Relaxed structures from a DFT study of Ti at the coincidence interface of Ru(0001) with two sheets of graphene

They can include metastable forms and reference structures, such as a clean host or a free molecule. Learned potentials proposed many of the starting structures, and made any amorphous part.

A periodic cell (Ru95Ti), relaxed in r2SCAN+rVV10:
96
Lattice="10.7872 0 0 -5.3936 9.342 0 0 0 12.7525" pbc="T T T"
Ti -0.002 1.557 1.061
Ru 2.716 1.564 1.061
Ru 5.391 1.553 1.062
Ru 8.067 1.564 1.062
Ru -1.368 3.905 1.061
Ru 1.364 3.906 1.062
Ru 4.039 3.889 1.061
Ru 6.744 3.889 1.062
Ru -2.696 6.229 1.062
Ru -0.002 6.223 1.061
Ru 2.691 6.229 1.061
Ru 5.392 6.232 1.061
Ru -4.044 8.541 1.061
Ru 4.04 8.541 1.062
Ru -1.354 8.565 1.062
Ru 1.35 8.565 1.061
Ru 1.354 0.773 3.203
Ru 4.043 0.779 3.191
Ru 6.74 0.778 3.192
Ru 9.429 0.774 3.203
Ru -0.002 3.123 3.202
Ru 2.689 3.111 3.183
Ru 5.391 3.113 3.187
Ru 8.094 3.11 3.183
Ru -1.35 5.449 3.191
Ru 1.346 5.449 3.191
Ru 4.043 5.45 3.187
Ru 6.74 5.45 3.187
Ru -2.699 7.785 3.191
Ru -0.003 7.785 3.187
Ru 2.695 7.785 3.191
Ru 5.392 7.791 3.184
Ru -0.002 1.557 5.301
Ru 2.699 1.562 5.32
Ru 5.392 1.558 5.315
Ru 8.084 1.562 5.321
Ru -1.357 3.892 5.319
Ru 1.353 3.892 5.32
Ru 4.043 3.891 5.31
Ru 6.741 3.891 5.31
Ru -2.7 6.227 5.315
Ru -0.002 6.228 5.313
Ru 2.696 6.227 5.314
Ru 5.392 6.228 5.311
Ru -4.05 8.556 5.32
Ru -1.35 8.563 5.313
Ru 1.346 8.563 5.313
Ru 4.046 8.557 5.32
Ru 1.345 0.779 7.437
Ru 4.046 0.777 7.438
Ru 6.737 0.777 7.438
Ru 9.438 0.779 7.437
Ru -0.002 3.112 7.437
Ru 2.693 3.113 7.438
Ru 5.392 3.115 7.437
Ru 8.089 3.113 7.437
Ru 4.044 5.449 7.437
Ru 6.74 5.449 7.437
Ru -1.351 5.452 7.437
Ru 1.347 5.452 7.438
Ru -2.696 7.783 7.437
Ru -0.003 7.785 7.438
Ru 2.692 7.783 7.437
Ru 5.391 7.786 7.437
Ru -0.002 1.557 9.575
Ru 2.699 1.562 9.554
Ru 5.391 1.558 9.56
Ru 8.085 1.562 9.555
Ru -1.357 3.892 9.555
Ru 1.353 3.892 9.556
Ru 4.043 3.891 9.565
Ru 6.741 3.891 9.565
Ru -2.7 6.227 9.561
Ru -0.002 6.228 9.562
Ru 2.696 6.227 9.561
Ru 5.392 6.228 9.564
Ru -4.051 8.556 9.555
Ru -1.35 8.563 9.563
Ru 1.346 8.563 9.562
Ru 4.046 8.557 9.555
Ru 1.355 0.773 11.672
Ru 4.043 0.779 11.683
Ru 6.74 0.779 11.683
Ru 9.429 0.773 11.673
Ru -0.003 3.123 11.673
Ru 2.689 3.11 11.691
Ru 5.391 3.113 11.688
Ru 8.094 3.11 11.692
Ru -1.35 5.449 11.684
Ru 1.346 5.449 11.684
Ru 4.043 5.45 11.688
Ru 6.74 5.45 11.688
Ru -2.699 7.785 11.683
Ru -0.002 7.785 11.688
Ru 2.696 7.785 11.684
Ru 5.391 7.79 11.691

A periodic cell (Ru96Ti), relaxed in r2SCAN+rVV10:
97
Lattice="10.7872 0 0 -5.3936 9.342 0 0 0 12.7525" pbc="T T T"
Ru 2.666 1.528 1.044
Ru 5.42 1.577 1.149
Ru 8.061 1.554 1.106
Ru -1.369 3.903 1.082
Ru 1.322 3.883 1.083
Ru 4.029 3.879 1.082
Ru 6.725 3.887 1.082
Ru -2.702 6.216 1.092
Ru -0.015 6.208 1.08
Ru 2.681 6.225 1.07
Ru 5.368 6.2 1.093
Ru -1.372 8.51 1.118
Ru 1.348 8.553 1.082
Ru 4.021 8.55 1.087
Ru -4.023 8.424 1.223
Ru -0.132 1.677 1.3
Ru 9.381 0.749 3.249
Ru 1.341 0.769 3.214
Ru 4.023 0.774 3.198
Ru 6.733 0.767 3.215
Ru 2.676 3.102 3.186
Ru 5.379 3.125 3.2
Ru 8.069 3.117 3.214
Ru -1.366 5.446 3.213
Ru 4.021 5.447 3.195
Ru 6.728 5.44 3.207
Ru 1.334 5.457 3.195
Ru -0.002 7.773 3.198
Ru 2.682 7.783 3.208
Ru 5.348 7.765 3.226
Ru -0.015 3.168 3.263
Ru -2.69 7.765 3.259
Ru -0.02 1.56 5.323
Ru 2.684 1.563 5.311
Ru 5.394 1.566 5.304
Ru 8.072 1.564 5.338
Ru -1.377 3.898 5.334
Ru 1.311 3.918 5.287
Ru 4.05 3.908 5.29
Ru 6.727 3.892 5.323
Ru -2.712 6.215 5.33
Ru -0.018 6.232 5.323
Ru 2.676 6.238 5.318
Ru 5.38 6.221 5.322
Ru -1.361 8.544 5.292
Ru -4.061 8.554 5.325
Ru 1.333 8.556 5.33
Ru 4.02 8.56 5.338
Ru 4.115 0.721 7.338
Ru 2.657 3.273 7.297
Ru 1.313 0.764 7.409
Ru 6.731 0.778 7.437
Ru 9.437 0.778 7.444
Ru -0.016 3.117 7.442
Ru 5.38 3.119 7.428
Ru 6.728 5.441 7.448
Ru 1.319 5.468 7.437
Ru 4.033 5.466 7.423
Ru -2.71 7.777 7.442
Ru -0.027 7.787 7.444
Ru 5.363 7.785 7.416
Ru 8.072 3.123 7.457
Ru -1.359 5.45 7.452
Ru 2.672 7.786 7.459
Ru 2.89 1.787 9.108
Ru 8.071 1.566 9.525
Ru 5.37 6.211 9.54
Ru -4.119 8.444 9.505
Ru 5.392 1.541 9.565
Ru -0.021 1.559 9.553
Ru -1.353 3.884 9.569
Ru 1.329 3.898 9.561
Ru 4.043 3.934 9.565
Ru 6.726 3.891 9.575
Ru -2.712 6.207 9.563
Ru -0.017 6.237 9.58
Ru 2.68 6.215 9.571
Ru 4.028 8.548 9.557
Ru -1.369 8.563 9.575
Ru 1.315 8.563 9.573
Ru 2.218 0.845 10.955
Ru 9.237 0.787 11.636
Ru 6.749 0.799 11.691
Ru -0.009 3.13 11.686
Ru 5.371 3.091 11.707
Ru 8.073 3.099 11.698
Ru 2.681 3.195 11.749
Ru -1.366 5.434 11.696
Ru 1.33 5.42 11.699
Ru 4.032 5.412 11.703
Ru 6.728 5.452 11.704
Ru 5.315 7.635 11.674
Ru -2.714 7.726 11.712
Ru -0.01 7.748 11.711
Ru 2.669 7.764 11.697
Ru 4.305 0.704 11.894
Ti 0.609 0.532 12.266

A periodic cell (C64Ru90Ti), relaxed in r2SCAN+rVV10 with the first 45 atoms held:
155
Lattice="9.4387 2.3355 0 -6.7419 7.0064 0 -5.3935 1.557 21.6788" pbc="T T T"
C 0.652 2.34 15.32
C -6.762 7.011 15.32
C -4.403 7.597 15.32
C -5.752 7.985 15.275
C -1.706 1.754 15.358
C -3.054 2.145 15.386
C -0.696 2.728 15.373
C 3.01 2.925 15.358
C 1.661 3.314 15.373
C -3.391 3.509 15.397
C 5.372 3.507 15.397
C -4.739 3.899 15.386
C 4.023 3.898 15.386
C -5.076 5.262 15.358
C 3.686 5.261 15.397
C -6.424 5.65 15.373
C -4.065 6.236 15.373
C -8.11 7.398 15.373
C -3.393 8.57 15.373
C -1.033 4.089 15.487
C -2.381 4.481 15.474
C 1.326 4.673 15.488
C 2.339 5.649 15.474
C -2.72 5.847 15.488
C 2.005 7.013 15.487
C -2.046 8.182 15.487
C 0.319 8.764 15.488
C -1.033 9.153 15.474
C -0.021 5.062 15.56
C -0.358 6.428 15.624
C -1.71 6.819 15.56
C 0.657 7.403 15.56
Ru -3.054 1.765 18.671
Ru -7.096 4.091 18.667
Ru -4.411 4.089 18.671
Ru -1.71 4.089 18.667
Ru 1.001 4.087 18.668
Ru 3.694 4.088 18.671
Ru -8.449 6.44 18.668
Ru -5.756 6.429 18.675
Ru -3.065 6.421 18.668
Ru -0.358 6.428 18.653
Ru -7.097 8.766 18.675
Ru -4.402 8.759 18.675
Ru -1.707 8.768 18.667
Ru -0.356 0.201 1.165
Ru -1.706 2.536 1.178
Ru 0.991 2.535 1.167
Ru 3.69 2.537 1.168
Ru 6.384 2.538 1.163
Ru -3.052 4.871 1.163
Ru -0.359 4.872 1.166
Ru 2.341 4.872 1.163
Ru 5.038 4.87 1.157
Ru -4.401 7.208 1.167
Ru -1.705 7.208 1.167
Ru 0.992 7.205 1.167
Ru 3.69 7.206 1.167
Ru 0.993 0.98 3.309
Ru -3.051 3.314 3.301
Ru -0.357 3.313 3.3
Ru 2.344 3.316 3.294
Ru 5.041 3.316 3.307
Ru 7.733 3.316 3.299
Ru -1.705 5.648 3.304
Ru 3.69 5.648 3.297
Ru -4.399 5.65 3.293
Ru 0.996 5.652 3.296
Ru -3.052 7.987 3.301
Ru -0.357 7.984 3.296
Ru 2.345 7.983 3.295
Ru 0.997 2.531 5.427
Ru 3.694 2.54 5.442
Ru 6.382 2.539 5.433
Ru -3.047 4.875 5.427
Ru -0.36 4.877 5.424
Ru 2.342 4.867 5.431
Ru 5.037 4.862 5.429
Ru -7.094 7.206 5.42
Ru -4.403 7.207 5.434
Ru -1.706 7.204 5.435
Ru 0.996 7.21 5.427
Ru 3.696 7.199 5.434
Ru -1.706 2.535 5.453
Ru -5.757 7.986 7.549
Ru 2.345 7.969 7.548
Ru -1.703 0.99 7.568
Ru -3.034 3.309 7.561
Ru -0.368 3.301 7.556
Ru 2.337 3.308 7.559
Ru 5.046 3.305 7.574
Ru -4.4 5.649 7.551
Ru -1.704 5.637 7.584
Ru 1 5.648 7.565
Ru 3.686 5.651 7.56
Ru -3.05 7.988 7.56
Ru -0.355 7.983 7.573
Ru 0.98 2.518 9.619
Ru -5.737 4.848 9.648
Ru 2.33 4.833 9.612
Ru -3.065 4.893 9.628
Ru -0.356 4.887 9.587
Ru 5.033 4.862 9.588
Ru -7.08 7.155 9.594
Ru -4.401 7.22 9.596
Ru -1.687 7.197 9.592
Ru 0.985 7.196 9.586
Ru -0.347 9.542 9.637
Ru 3.711 2.537 9.659
Ti -1.699 2.536 9.77
C -4.434 2.517 11.796
C 2.983 2.909 11.842
C -5.11 5.236 11.826
C -5.452 6.604 11.795
C -6.826 6.985 11.826
C -4.415 7.56 11.836
C -4.777 8.942 11.821
C 0.62 2.354 11.89
C -3.399 3.496 11.914
C 5.344 3.473 11.881
C -6.144 4.282 11.934
C 2.618 4.292 11.94
C -3.725 4.863 11.931
C 3.639 5.248 11.879
C -7.144 8.367 11.888
C -2.413 9.495 11.93
C -1.738 1.744 12.044
C -9.496 7.749 11.979
C -2.062 3.104 12.128
C 0.292 3.703 12.242
C -7.826 6.015 12.163
C 1.95 6.999 12.226
C -3.079 7.175 12.185
C -2.076 8.14 12.236
C -1.053 4.083 12.322
C 1.294 4.672 12.292
C -2.738 5.822 12.274
C 0.271 8.731 12.253
C -0.734 7.769 12.448
C -1.4 5.437 12.485
C 0.961 6.026 12.467
C -0.39 6.411 12.58
Ru -4.403 2.535 20.718
Ru -1.706 2.539 20.713
Ru -5.755 4.868 20.712
Ru -3.054 4.87 20.711
Ru -0.357 4.872 20.708
Ru 2.34 4.874 20.711
Ru -9.798 7.207 20.711
Ru -7.102 7.206 20.714
Ru -4.401 7.204 20.714
Ru -1.705 7.205 20.707
Ru 0.991 7.205 20.705
Ru -5.75 9.543 20.713
Ru -3.051 9.54 20.714

A periodic cell (C64Ru90Ti), relaxed in r2SCAN+rVV10 with the first 45 atoms held:
155
Lattice="9.4387 2.3355 0 -6.7419 7.0064 0 -5.3935 1.557 21.6788" pbc="T T T"
C 0.652 2.34 15.32
C -6.762 7.011 15.32
C -4.403 7.597 15.32
C -5.752 7.985 15.275
C -1.706 1.754 15.358
C -3.054 2.145 15.386
C -0.696 2.728 15.373
C 3.01 2.925 15.358
C 1.661 3.314 15.373
C -3.391 3.509 15.397
C 5.372 3.507 15.397
C -4.739 3.899 15.386
C 4.023 3.898 15.386
C -5.076 5.262 15.358
C 3.686 5.261 15.397
C -6.424 5.65 15.373
C -4.065 6.236 15.373
C -8.11 7.398 15.373
C -3.393 8.57 15.373
C -1.033 4.089 15.487
C -2.381 4.481 15.474
C 1.326 4.673 15.488
C 2.339 5.649 15.474
C -2.72 5.847 15.488
C 2.005 7.013 15.487
C -2.046 8.182 15.487
C 0.319 8.764 15.488
C -1.033 9.153 15.474
C -0.021 5.062 15.56
C -0.358 6.428 15.624
C -1.71 6.819 15.56
C 0.657 7.403 15.56
Ru -3.054 1.765 18.671
Ru -7.096 4.091 18.667
Ru -4.411 4.089 18.671
Ru -1.71 4.089 18.667
Ru 1.001 4.087 18.668
Ru 3.694 4.088 18.671
Ru -8.449 6.44 18.668
Ru -5.756 6.429 18.675
Ru -3.065 6.421 18.668
Ru -0.358 6.428 18.653
Ru -7.097 8.766 18.675
Ru -4.402 8.759 18.675
Ru -1.707 8.768 18.667
Ru -0.358 0.202 1.169
Ru -1.708 2.536 1.168
Ru 0.99 2.537 1.169
Ru 3.687 2.539 1.168
Ru 6.384 2.539 1.166
Ru -3.057 4.872 1.166
Ru -0.36 4.872 1.168
Ru 2.34 4.872 1.166
Ru 5.035 4.872 1.17
Ru -4.404 7.208 1.17
Ru -1.706 7.209 1.168
Ru 0.991 7.207 1.168
Ru 3.689 7.207 1.168
Ru 0.99 0.98 3.31
Ru -3.058 3.314 3.305
Ru -0.357 3.314 3.299
Ru 2.341 3.318 3.304
Ru 5.036 3.319 3.305
Ru 7.73 3.316 3.305
Ru -4.402 5.648 3.305
Ru 3.69 5.649 3.305
Ru -1.706 5.652 3.297
Ru 0.989 5.65 3.296
Ru -3.056 7.987 3.299
Ru -0.357 7.985 3.297
Ru 2.339 7.987 3.299
Ru -1.707 2.528 5.435
Ru 0.996 2.541 5.438
Ru 3.679 2.541 5.434
Ru 6.392 2.539 5.431
Ru -3.062 4.878 5.431
Ru -0.362 4.869 5.432
Ru 2.336 4.864 5.431
Ru -7.107 7.211 5.438
Ru -4.403 7.2 5.439
Ru -1.707 7.212 5.432
Ru 0.995 7.205 5.432
Ru 3.694 7.212 5.434
Ru 5.035 4.872 5.455
Ru -5.752 7.985 7.547
Ru -1.718 0.98 7.574
Ru -3.058 3.316 7.563
Ru -0.364 3.31 7.557
Ru 2.345 3.324 7.575
Ru 5.038 3.316 7.563
Ru -4.399 5.639 7.575
Ru 0.988 5.649 7.575
Ru 3.687 5.646 7.564
Ru -1.707 5.652 7.575
Ru -3.055 7.992 7.557
Ru -0.356 7.984 7.575
Ru 2.345 7.983 7.558
Ru 0.969 2.542 9.604
Ru 2.322 4.844 9.639
Ru -3.07 4.899 9.639
Ru -0.373 4.867 9.586
Ru -7.096 7.184 9.604
Ru -4.387 7.221 9.604
Ru -1.702 7.221 9.586
Ru 1.001 7.196 9.586
Ru -0.328 9.541 9.639
Ru -1.704 2.542 9.674
Ru 3.691 2.53 9.674
Ru -5.758 4.87 9.675
Ti 5.034 4.87 9.664
C -5.418 6.618 11.833
C -7.099 8.374 11.833
C -4.738 8.952 11.835
C -1.707 1.757 11.856
C 0.659 2.365 11.857
C -4.404 2.532 11.916
C 3.017 2.92 11.858
C -2.018 3.128 11.944
C -3.382 3.51 11.891
C 5.372 3.493 11.889
C -6.112 4.3 11.946
C 2.65 4.305 11.926
C -3.698 4.878 11.923
C -5.081 5.254 11.857
C 3.677 5.263 11.893
C -6.79 6.999 11.858
C -4.382 7.574 11.857
C -9.465 7.754 11.923
C -2.383 9.509 11.944
C 0.323 3.717 12.187
C -1.016 4.1 12.241
C -7.793 6.033 12.187
C 1.983 7.017 12.242
C -3.043 7.187 12.184
C -2.042 8.155 12.238
C 1.326 4.688 12.261
C -2.704 5.834 12.257
C 0.304 8.75 12.259
C -1.366 5.447 12.459
C 0.992 6.04 12.461
C -0.701 7.785 12.458
C -0.358 6.424 12.579
Ru -4.403 2.536 20.718
Ru -1.707 2.539 20.715
Ru -5.754 4.869 20.715
Ru -3.055 4.87 20.713
Ru -0.358 4.875 20.707
Ru 2.339 4.872 20.713
Ru -9.798 7.207 20.713
Ru -7.103 7.207 20.715
Ru -4.402 7.205 20.715
Ru -1.704 7.205 20.707
Ru 0.987 7.205 20.707
Ru -5.751 9.544 20.715
Ru -3.052 9.541 20.715

A periodic cell (C64Ru90Ti), relaxed in r2SCAN+rVV10 with the first 45 atoms held:
155
Lattice="9.4387 2.3355 0 -6.7419 7.0064 0 -5.3935 1.557 21.6788" pbc="T T T"
C 0.652 2.34 15.32
C -6.762 7.011 15.32
C -4.403 7.597 15.32
C -5.752 7.985 15.275
C -1.706 1.754 15.358
C -3.054 2.145 15.386
C -0.696 2.728 15.373
C 3.01 2.925 15.358
C 1.661 3.314 15.373
C -3.391 3.509 15.397
C 5.372 3.507 15.397
C -4.739 3.899 15.386
C 4.023 3.898 15.386
C -5.076 5.262 15.358
C 3.686 5.261 15.397
C -6.424 5.65 15.373
C -4.065 6.236 15.373
C -8.11 7.398 15.373
C -3.393 8.57 15.373
C -1.033 4.089 15.487
C -2.381 4.481 15.474
C 1.326 4.673 15.488
C 2.339 5.649 15.474
C -2.72 5.847 15.488
C 2.005 7.013 15.487
C -2.046 8.182 15.487
C 0.319 8.764 15.488
C -1.033 9.153 15.474
C -0.021 5.062 15.56
C -0.358 6.428 15.624
C -1.71 6.819 15.56
C 0.657 7.403 15.56
Ru -3.054 1.765 18.671
Ru -7.096 4.091 18.667
Ru -4.411 4.089 18.671
Ru -1.71 4.089 18.667
Ru 1.001 4.087 18.668
Ru 3.694 4.088 18.671
Ru -8.449 6.44 18.668
Ru -5.756 6.429 18.675
Ru -3.065 6.421 18.668
Ru -0.358 6.428 18.653
Ru -7.097 8.766 18.675
Ru -4.402 8.759 18.675
Ru -1.707 8.768 18.667
Ru -0.357 0.201 1.168
Ru -1.707 2.539 1.164
Ru 0.991 2.538 1.17
Ru 3.688 2.538 1.17
Ru 6.383 2.538 1.165
Ru -3.054 4.872 1.179
Ru -0.359 4.872 1.168
Ru 2.341 4.873 1.166
Ru 5.035 4.874 1.16
Ru -4.401 7.209 1.166
Ru -1.706 7.209 1.167
Ru 0.992 7.207 1.167
Ru 3.689 7.205 1.167
Ru 0.993 0.982 3.302
Ru -3.054 3.319 3.302
Ru -0.359 3.316 3.308
Ru 2.342 3.318 3.299
Ru 5.037 3.317 3.3
Ru 7.734 3.315 3.296
Ru -1.706 5.649 3.301
Ru -4.397 5.651 3.3
Ru 0.996 5.651 3.298
Ru 3.692 5.652 3.31
Ru -3.054 7.987 3.308
Ru -0.356 7.99 3.297
Ru 2.34 7.986 3.297
Ru -1.702 2.537 5.425
Ru 0.991 2.542 5.436
Ru 3.687 2.537 5.442
Ru 6.387 2.543 5.431
Ru -0.353 4.867 5.432
Ru 2.349 4.872 5.441
Ru 5.034 4.875 5.435
Ru -7.097 7.206 5.428
Ru -4.394 7.207 5.427
Ru -1.707 7.214 5.428
Ru 0.992 7.206 5.429
Ru 3.693 7.199 5.433
Ru -3.053 4.871 5.46
Ru -5.746 7.988 7.536
Ru -1.701 0.975 7.558
Ru -3.042 3.336 7.577
Ru -0.371 3.316 7.564
Ru 2.337 3.316 7.566
Ru 5.036 3.305 7.557
Ru -4.38 5.642 7.575
Ru -1.716 5.646 7.575
Ru 0.998 5.648 7.57
Ru 3.692 5.668 7.577
Ru -3.048 7.982 7.566
Ru -0.347 7.989 7.571
Ru 2.347 7.98 7.552
Ru -1.706 2.51 9.639
Ru 0.957 2.536 9.613
Ru 3.715 2.53 9.65
Ru -0.342 4.873 9.591
Ru 2.34 4.856 9.63
Ru 5.021 4.869 9.593
Ru -7.074 7.181 9.588
Ru -4.394 7.247 9.607
Ru -1.681 7.235 9.593
Ru 0.99 7.178 9.588
Ru -0.348 9.561 9.609
Ru -5.765 4.851 9.67
Ti -3.055 4.872 9.827
C -4.467 2.565 11.82
C 2.953 2.951 11.84
C -5.48 6.647 11.828
C -6.852 7.032 11.83
C -4.448 7.605 11.85
C -7.165 8.412 11.82
C -4.804 8.985 11.831
C -1.772 1.8 11.851
C 0.594 2.398 11.872
C 5.311 3.522 11.859
C -6.178 4.327 11.93
C 2.586 4.335 11.924
C -5.137 5.28 11.895
C 3.606 5.292 11.873
C -9.528 7.792 11.915
C -2.444 9.54 11.905
C -2.092 3.167 12.013
C -3.451 3.545 12.018
C -3.783 4.892 12.125
C -3.105 7.215 12.145
C 0.259 3.749 12.208
C -7.857 6.065 12.156
C 1.915 7.048 12.207
C -2.1 8.183 12.189
C 0.242 8.786 12.238
C -1.081 4.13 12.292
C 1.261 4.717 12.27
C -2.775 5.862 12.304
C 0.928 6.072 12.446
C -0.762 7.818 12.428
C -1.427 5.48 12.478
C -0.42 6.458 12.568
Ru -4.404 2.536 20.718
Ru -1.707 2.539 20.716
Ru -5.754 4.87 20.715
Ru -3.055 4.87 20.712
Ru -0.358 4.873 20.707
Ru 2.341 4.871 20.713
Ru -9.795 7.207 20.711
Ru -7.104 7.206 20.711
Ru -4.401 7.205 20.715
Ru -1.705 7.206 20.709
Ru 0.989 7.209 20.707
Ru -5.75 9.545 20.715
Ru -3.052 9.541 20.715

A periodic cell (C64Ru90Ti), relaxed in r2SCAN+rVV10 with the first 45 atoms held:
155
Lattice="9.4387 2.3355 0 -6.7419 7.0064 0 -5.3935 1.557 21.6788" pbc="T T T"
C 0.652 2.34 15.32
C -6.762 7.011 15.32
C -4.403 7.597 15.32
C -5.752 7.985 15.275
C -1.706 1.754 15.358
C -3.054 2.145 15.386
C -0.696 2.728 15.373
C 3.01 2.925 15.358
C 1.661 3.314 15.373
C -3.391 3.509 15.397
C 5.372 3.507 15.397
C -4.739 3.899 15.386
C 4.023 3.898 15.386
C -5.076 5.262 15.358
C 3.686 5.261 15.397
C -6.424 5.65 15.373
C -4.065 6.236 15.373
C -8.11 7.398 15.373
C -3.393 8.57 15.373
C -1.033 4.089 15.487
C -2.381 4.481 15.474
C 1.326 4.673 15.488
C 2.339 5.649 15.474
C -2.72 5.847 15.488
C 2.005 7.013 15.487
C -2.046 8.182 15.487
C 0.319 8.764 15.488
C -1.033 9.153 15.474
C -0.021 5.062 15.56
C -0.358 6.428 15.624
C -1.71 6.819 15.56
C 0.657 7.403 15.56
Ru -3.054 1.765 18.671
Ru -7.096 4.091 18.667
Ru -4.411 4.089 18.671
Ru -1.71 4.089 18.667
Ru 1.001 4.087 18.668
Ru 3.694 4.088 18.671
Ru -8.449 6.44 18.668
Ru -5.756 6.429 18.675
Ru -3.065 6.421 18.668
Ru -0.358 6.428 18.653
Ru -7.097 8.766 18.675
Ru -4.402 8.759 18.675
Ru -1.707 8.768 18.667
Ru -0.363 0.208 1.18
Ru -1.71 2.545 1.162
Ru 0.984 2.545 1.166
Ru 3.684 2.546 1.166
Ru 6.379 2.544 1.161
Ru -3.059 4.879 1.167
Ru -0.363 4.88 1.167
Ru 2.335 4.88 1.163
Ru 5.031 4.88 1.159
Ru -4.407 7.214 1.163
Ru -1.709 7.217 1.167
Ru 0.987 7.215 1.165
Ru 3.686 7.214 1.164
Ru 0.982 0.989 3.301
Ru -3.062 3.327 3.296
Ru -0.366 3.325 3.304
Ru 2.334 3.329 3.291
Ru 5.029 3.328 3.293
Ru 7.727 3.326 3.297
Ru -4.409 5.663 3.304
Ru -1.712 5.663 3.294
Ru 0.984 5.66 3.296
Ru 3.685 5.66 3.297
Ru -3.059 7.999 3.296
Ru -0.362 8 3.305
Ru 2.333 7.999 3.297
Ru 6.372 2.549 5.427
Ru -1.71 2.555 5.428
Ru 0.976 2.557 5.42
Ru 3.676 2.552 5.431
Ru -3.063 4.892 5.439
Ru -0.371 4.881 5.433
Ru 2.334 4.889 5.425
Ru 5.034 4.884 5.433
Ru -4.411 7.216 5.422
Ru -1.709 7.224 5.43
Ru 0.976 7.226 5.428
Ru 3.686 7.22 5.422
Ru -7.113 7.224 5.452
Ru 2.323 3.332 7.546
Ru -5.779 7.994 7.549
Ru -3.058 8.006 7.539
Ru -1.708 0.985 7.565
Ru -3.058 3.347 7.555
Ru -0.361 3.32 7.574
Ru 5.014 3.328 7.562
Ru -4.421 5.664 7.558
Ru -1.71 5.676 7.561
Ru 0.979 5.662 7.567
Ru 3.678 5.662 7.565
Ru -0.362 8.015 7.579
Ru 2.334 8.011 7.558
Ru 0.952 2.537 9.622
Ru 3.65 2.549 9.642
Ru -1.719 2.597 9.609
Ru -5.728 4.85 9.622
Ru -3.067 4.904 9.644
Ru -0.359 4.898 9.594
Ru 2.307 4.895 9.585
Ru 5.035 4.875 9.593
Ru -4.404 7.225 9.565
Ru 0.977 7.197 9.586
Ru -1.707 7.263 9.615
Ru -0.362 9.568 9.636
Ti -7.113 7.2 9.767
C -3.341 3.187 11.813
C 5.431 3.18 11.833
C -3.683 4.554 11.837
C 5.067 4.561 11.839
C -4.355 7.272 11.763
C -4.691 8.655 11.847
C -2.329 9.211 11.846
C -1.645 1.43 11.896
C 0.708 2.047 11.942
C 3.067 2.629 11.901
C -1.969 2.808 11.855
C -5.067 4.93 11.907
C -5.394 6.298 11.886
C -2.99 6.875 11.891
C 0.031 9.775 11.916
C -2.651 5.509 11.962
C -1.971 7.831 11.963
C -7.048 8.053 12.027
C -6.727 6.692 12.111
C 0.379 3.399 12.22
C -0.966 3.779 12.166
C 2.724 3.988 12.187
C 3.727 4.951 12.153
C -1.306 5.129 12.247
C 3.383 6.307 12.239
C -0.647 7.457 12.319
C 1.702 8.05 12.317
C 0.358 8.426 12.262
C 1.382 4.364 12.396
C -0.314 6.102 12.479
C 2.047 6.692 12.455
C 1.039 5.718 12.556
Ru -4.408 2.538 20.717
Ru -1.708 2.542 20.713
Ru -5.756 4.872 20.715
Ru -3.057 4.873 20.711
Ru -0.36 4.876 20.706
Ru 2.34 4.874 20.71
Ru -9.799 7.21 20.712
Ru -7.105 7.21 20.711
Ru -4.404 7.207 20.713
Ru -1.707 7.208 20.708
Ru 0.986 7.21 20.706
Ru -5.752 9.547 20.713
Ru -3.054 9.548 20.712
